| formula | space group | system | method | S (n-type, 10²⁰ cm⁻³, 300 K, τ ∝ 1/DOS) [μV/K] | Seebeck coefficient at room temperature and a hole concentration of 10²⁰ cm⁻³ (scattering rate proportional to the DOS) [μV/K] |
|---|---|---|---|---|---|
| HoZnBiO | P4/nmm | temperature: 300, doping: 20 | scattering in proportion to the density of states in r2SCAN with spin-orbit coupling | 20 | 30 |
| K2RhInH6 | Fm-3m | temperature: 300, doping: 20 | scattering in proportion to the density of states in r2SCAN with spin-orbit coupling | -102 | 11 |